First-principles data

second intermediate in the aqueous oxidation of the Si-H bond of SiH2(OH)-H by peracetic acid, 3 further explicit waters, etchant at 1 mol/L, multistep oxidation; at this point: adduct by B3LYP-D4/C-PCM → distance between the central Si and the leaving H 1.477 angstrom
monoclinic HfO2, Ir_Hf defect, charge +2, spin 3/2, about C1 symmetry, nucleus: Hf with 7 O at 2.03 to 2.23 Å, 3.21 Å from the atom with the most spin by HSE06 (remark: hardly checked against measurements for such a metal; the ground state is unsure; the isotropic part lacks core polarization) → ¹⁷⁷Hf HFC principal value Aii (lowest in magnitude) 5.15 MHz, ¹⁷⁷Hf A-tensor eigenvalue of intermediate magnitude 5.49 MHz, ¹⁷⁷Hf principal hyperfine coupling constant (largest in magnitude) 7.95 MHz
F on O's site in amorphous InGaZnO4 (cooled at 270 K/ps) by HISS (remark: a learned potential made the glass; not checked against measurements; some of its traps are shallow in r2SCAN, and may ionise in a larger cell) → standard deviation of the ε(+1/-1) transition level across defect sites 0.33 eV
amorphous gallium-zinc oxide (1:2 Ga:Zn), Zn atom (with a share of the trapped electrons; neighbours O at 1.92, 2.03 and 2.25 Å; nearest metal Ga at 2.37 Å; 2.36 Å from the defect) at interstitial H (charge -1; as a hydroxyl; nearest metals Zn at 2.3 Å, Zn at 2.4 Å, Zn at 2.4 Å, Zn at 2.7 Å and Ga at 2.9 Å) by HSE06 on r2SCAN geometries (remark: such values missed their lab check; a learned potential made the glass; it may ionize in a larger cell; metals trap two of the electrons, and in HSE06 such forms are almost never as stable as charge +1; includes a lasting rearrangement of the glass) → electric quadrupole interaction constant C_Q(⁶⁷Zn) -28.1 MHz, EFG asymmetry parameter η 0.70
distorted form of the adsorbate-free c-TaN(100) surface, C atom (bonded to H, 2 C and Ru; one of 6 alike) of intact adsorbed Ru(EtCp)2, surface coverage 0.65 nm⁻² by RPBE ΔSCF on r2SCAN+rVV10 geometries (remark: its lab check passed, but had no case like this; the thin slab distorts; the surface is metastable, as it has a lower form; a lower magnetic state wasn't used; partly dissociated, with a bond stretched by over 18%; the slab is probably too thin, so it may be 0.4 eV off; a bond of the surface opens; a charge-transfer final state, so the main line may lie higher) → EB(C 1s) (EF = 0, calibrated to one experimental line) 284.57 eV
exchange reaction WOF4(g) + GeH4(g) → WH(O)F3(g) + GeH3F(g) by transition-state theory with Eckart tunneling on CCSD(T)//ωB97X-D3(BJ) (remark: not checked against measurements; its basis overbinds saddles with such heavy atoms, so the barrier is probably too low) → decadic logarithm of the reaction rate constant in cm³ per molecule per second at 100 °C in the high-pressure limit -28.4, decadic logarithm of the reaction rate constant in cm³ per molecule per second at 200 °C in the high-pressure limit -25.2, decadic logarithm of the reaction rate constant in cm³ per molecule per second at 300 °C in the high-pressure limit -23.1, decadic logarithm of the reaction rate constant in cm³ per molecule per second at 400 °C in the high-pressure limit -21.5
amorphous SiO2 with 4.1×10¹⁴ F atoms/cm², ligand transfer F* + Al(C2H5)3 → C2H5* + AlF(C2H5)2, which hands C2H5 to a top Si atom (originally bonded to 3 O and 1 F), cell area 1.45 nm² by ωB97M-V//r2SCAN+rVV10 with a CCSD(T) cluster correction (remark: r2SCAN+rVV10 missed its lab check on barriers; a higher saddle may lie on the way; one patch of a glass that a learned potential made; the surface is metastable, as it has a lower form) → forward activation barrier starting from the adsorbed reactant 1.08 eV, relative energy of the transition state, with the separated reactants as zero 0.33 eV, reverse activation barrier relative to the adsorbed products 1.50 eV
otherwise uncovered AlN(10-10), reaction C2H5* + H* → C2H6(g) (recombinative desorption) at two top atoms that face each other across a trough (Al-C2H5 and N-H), simulation cell of area 1.23 nm² by r2SCAN+rVV10 (remark: not checked against measurements; the initial surface has a lower form) → reaction energy to the separated products 1.10 eV
amorphous In-Ga oxide (In:Ga = 1:1), O atom (bonded to 3 In and 1 Ga at 1.85 to 2.49 Å), defect-free, quenched sample 5 by LAK on r2SCAN geometries (remark: such values missed their lab check; a learned potential made the glass) → ¹⁷O QCC (C_Q) 3.53 MHz
diamond cubic Si (space group Fd-3m), N_i defect, q = -1, without phonon-carrier scattering by r2SCAN + T-matrix and Boltzmann transport (remark: this method missed its lab check on dopants that give free carriers; rough, as an atom is too loosely held to be harmonic; its structure depends on the supercell's size) → concentration of defects at which the phonon thermal conductivity at 300 K falls by 10% 9.5e+18 cm⁻³, concentration of defects at which the phonon thermal conductivity at 300 K falls by 50% 1.9e+20 cm⁻³
reactant complex of the gas-phase ligand exchange MoH2(EtCp)2 + Al(CH3)3 → MoH(EtCp)2(CH3) + AlH(CH3)2, multiplicity: singlet by ωB97X-D3(BJ) → S − S(separated reactants) at 298 K and 1 bar -193.9 J/(mol K), molybdenum–aluminum interatomic distance for the additional bond joining the reactants 3.18 angstrom, Mayer bond order for the additional inter-reactant Mo-Al bond 0.22, sum of Hirshfeld charges on the atoms of the first reactant 0.35 e
hydrogen at an interstitial site near the junction of monoclinic-phase ZrO2(001) and amorphous SiO2, 0.4 Å inside a-SiO2 from interface 1, coordinated by 1 O (q = +1) or 2 Zr (q = -1) by HISS (remark: one site in one model; its depth differs with its charge; the same calculation in HSE06 missed its lab check) → thermodynamic transition level ε(+1/-1) referenced to the valence band maximum of monoclinic ZrO2 4.92 eV
monoclinic ZrO2 (space group P21/c), diffusion of interstitial Hf, path: the lowest for long-range travel along one line, charge +2 by r²SCAN (remark: a rival form or path lies close; it may have changed its form; not checked against measurements) → diffusion barrier at -1.5% volume change under isotropic (hydrostatic) strain 2.597 eV, migration barrier Em, uniaxially stressed along [100] to -1% strain 2.434 eV
am-Al2O3 with a surface OH concentration of 7.2 per nm², C atom (in a molecule with no bond to the surface; bonded to 2 H, C and Ru; one of 2 alike) of intact adsorbed tricarbonyl(2,3-dimethylbutadiene)ruthenium, surface coverage 0.90 nm⁻² by HSE06 ΔSCF on r2SCAN+rVV10 geometries (remark: its lab check passed, but had no case like this; one small patch, and a learned potential made the glass; the surface is metastable, as it has a lower form) → C 1s BE (vs. E_vac of the adsorbate-free surface, one-point calibration to experiment) 289.39 eV
Mo interstitial in a-Zn2SiO4, ground-state site in each structural model, averaged over models by PBEsol on r2SCAN geometries (remark: not checked against measurements; a learned potential made the glass) → (4+/3+) charge transition level above the VBM 0.98 eV
intermetallic Ni2Al3 (space group P-3m1), free-standing 2.84 nm thick (10-10) film, 25-atomic-layer slab, Al termination on both surfaces, 300 K, current ∥ [1-210] by r²SCAN (remark: not checked against measurements) → Sharvin conductance per unit width 19.0 G₀/nm, Sharvin conductance per unit area 0.519 ×10¹⁵ S/m², ballistic conductance per unit area relative to bulk 0.912, σ/σ_bulk (same constant τ) 0.773
HfZrO4 (space group Pc), Si on Hf's site next to a vacancy of O, polar orthorhombic phase, Hf and Zr in alternate (001) planes, charge -1, spin 1/2, on the O site with 2 Hf and 1 Zr at a mean 2.11 Å, about C1 symmetry, nucleus: Zr with 7 O at 2.09 to 2.29 Å, 3.12 Å from the atom with the most spin by HSE06 → f-projected spin magnetization within the atom's PAW sphere 0.001 electrons
aqueous conversion of [Sn(SO4)2]²⁻ (distorted pyramidal, with the ion at the apex, singlet, ligand bound by 4 sulfuryl O) to [Sn(SO4)2(H2O)2]²⁻ (seesaw, singlet, ligand bound by 2 sulfuryl O), balanced by liquid water; ligand, in any protonation state: sulfate by LC-ωPBE-D3(BJ)/SMD//B3LYP-D4 with no outer waters (remark: not checked against measurements) → ΔG⦵ at 25 °C 1.2 kJ mol⁻¹
Al at the coincidence interface of Ru(0001) with Si-terminated 3C-SiC(111), one solute atom per 0.76 nm², matched at 4:3 surface cells, rotated by 30°, SiC strained by 1.4% and 1.4% by RPBE (remark: the same calculation in r2SCAN missed its lab check; an idealized interface, with no sites tried inside the SiC; a lower, rearranged form on a fracture surface isn't counted) → Rice-Wang embrittlement energy per solute atom, signed negative for embrittlers and positive for cohesion enhancers, solute ending up on the Ru fracture surface -0.36 eV
beta-Ga2O3, (Zr_Ga–Zn_Ga) defect complex, charge +1, spin 1/2, on the Ga site with 4 O at a mean 1.84 Å and the Ga site with 6 O at a mean 2.00 Å, about C1 symmetry, nucleus: O with 3 Ga at 1.87 to 2.03 Å, 2.38 Å from the atom with the most spin by HSE06 → ¹⁷O Fermi contact term -55.6 MHz, axial component of the ¹⁷O hyperfine tensor, (A∥ − A_iso)/2 -42.8 MHz, e²qQ/h for ¹⁷O 0.92 MHz, EFG asymmetry parameter η 0.07, spin density integrated over the atom's Voronoi cell 0.254 electrons, s-orbital spin population in the atom's PAW sphere 0.009 electrons
ZnO(0001) (wurtzite, hydroxylated, 5.6 bridging OH/nm²), surface Zn atom (bonded to 4 O, and to Cl of the adsorbate; 1.2 Å below the adsorbate-free surface's top heavy atom) beside reacted TaCl5 (split into Cl4Ta (on O and Zn) and Cl (on Zn)), surface coverage 0.92 nm⁻² by r2SCAN ΔSCF on r2SCAN+rVV10 geometries (remark: its lab check passed, but had no case like this; the slab has an unscreened polarization field; the slab's own field lowers the top's lines by roughly 0.2 eV against the substrate's; its calibration, in a metal, may not carry over; other products may be lower) → Zn 2p3/2 BE (vs. E_vac of the adsorbate-free surface, one-point calibration to experiment) 1024.36 eV
the reactant complex of the gas-phase oxidative addition NbHCp2 + Si2H6 → NbH(SiH3)2Cp2, triplet by ωB97X-D3(BJ) → Si···Si separation for the bond broken by the reaction 2.33 angstrom, MBO(Si–Si), bond broken by the reaction 0.94, niobium–silicon distance of the shorter bond formed during the reaction 4.00 angstrom, Mayer bond order of the shorter Nb-Si bond formed in the reaction 0.04, bond distance d_Nb–Si of the longer bond created by the reaction 4.15 angstrom, Mayer bond order (MBO) of the longer Nb–Si bond made in the reaction 0.02
amorphous indium-gallium oxide (1:2 In:Ga), In atom (bonded to 5 O at 2.01 to 2.26 Å), quenched structure 4, no defects by r2SCAN with semicore states (remark: such values missed their lab check, which had only other elements; a learned potential made the glass) → ¹¹⁵In nuclear quadrupole coupling constant (C_Q) -312 MHz
Al substituting for Si at the (111) twin boundary in MnP-type NiSi, 0.88 solute atoms per nm² by PBEsol + Landauer transport (remark: the same calculation in r2SCAN missed its lab check on pure metals' clean boundaries; the solute hardly binds there; the solute's site lies off the boundary plane; may not be converged) → ΔγGB (specific resistance change from the clean GB) -0.010 fΩ m², resistance–area product (RA) 1.47 fΩ m², average electron reflection coefficient 47.7 %, area-normalized Landauer conductance 0.3252 ×10¹⁵ S/m²
polar o-phase HfO2 (Pca21, No. 29) with S at an anion-site fraction of 6.25%, homogeneous switching, Pca2_1 → Pbcm → Pca2_1 with O crossing the cation planes, stress-free Hf32O60S4 cell by HSE06 on r2SCAN+rVV10 geometries → theoretical bandgap energy (at the transition state) 3.97 eV
reaction MoH2(EtCp)2* → MoH2(cyclo[C(CH2CH2)CHCHCHCH])(EtCp)* + H* on Mo(110) precovered with 1.7 (EtCp) per nm², A = 1.75 nm² by rev-vdW-DF2 (remark: this method missed its lab check on clean surfaces' barriers) → transition-state energy relative to the gas-phase reactant -2.74 eV, change in transition-state energy from the clean surface, with both energies relative to the gas 1.32 eV
amorphous In2O3 (a-In2O3), O atom (bonded to 3 In; 2.98 Å from the defect) at an O vacancy with one H 3.8 Å away (charge -1; as H on metal; the missing O was bonded to 3 In; the metals nearest to the vacant site are In at 1.8 Å, In at 1.9 Å, In at 2.2 Å, In at 3.5 Å and In at 3.5 Å) by LAK on r2SCAN geometries (remark: such values missed their lab check; a learned potential made the glass; it may ionize in a larger cell; metals trap two of the electrons, and in HSE06 such forms are almost never as stable as charge +1) → ¹⁷O QCC (C_Q) 5.00 MHz
Ag on Zr's site in amorphous Ni50Zr50, mean over sites by PBEsol on r2SCAN geometries (remark: not checked against measurements; a learned potential made the glass; only 2 sites gave a value) → substitutional formation energy referenced to bulk Ag and bulk Zr 0.42 eV
titanium nitride TiN (space group Fm-3m), ordered alloy with Si on 1 of 8 Ti sites, neutral Ti7SiN8 cell of symmetry Fm-3m, in tension along [100], other stresses relaxed by r²SCAN (remark: past the peak, where the crystal may have given way) → true stress in tension at 14.1% strain 27.2 GPa
rutile TiO2, Hg_Ti defect, defect charge of -2 by r²SCAN (remark: such values missed their lab check, which had only other elements) → initial-state Ti 2p core-level shift (CLS) in binding energy vs. pristine bulk, mean over 2 atoms 3.0 Å from the defect centre -0.33 eV, initial-state Ti 2p core-level shift (CLS) in binding energy vs. pristine bulk, mean over 4 atoms 3.6 Å from the defect centre -0.24 eV
Ru/o-HfO2/Ru stack in short circuit ((111)-oriented Pca2_1 film, (0001)-oriented metal), 6 cation planes thick, hcp Ru strained to fit the film, abrupt single-domain model, polarization counted from cubic fluorite, with 1/2 O added for each outermost cation at its top interface, polarized away from the top interface by PBEsol on r2SCAN+rVV10 geometries (remark: not checked against measurements) → out-of-plane electric field in the film (negative when opposite to the polarization) -2.0 MV/cm
gaseous Pt(MeCp)(NH2)3 by ωB97X-D3(BJ) (remark: a ground state's spin is unsure) → μ_tot 3.09 D